Simulation summary

r2SCAN run on InGaZnO₄ with an amorphous structure, H atom (of a hydroxyl; nearest O at 0.971 and 2.33 Å; its O has Ga at 2.01 Å (which has 5 O), Zn at 2.01 Å (4 O), Zn at 2.10 Å (5 O)) at interstitial H (charge +1; as a hydroxyl; nearest metals Ga at 2.4 Å, Zn at 2.4 Å, Zn at 2.5 Å, Zn at 2.8 Å and Ga at 2.9 Å) (remark: such values missed their lab check, which had only other elements; a learned potential made the glass) finished: quadrupolar coupling C_Q(²H) = 0.281 MHz, electric field gradient asymmetry parameter = 0.06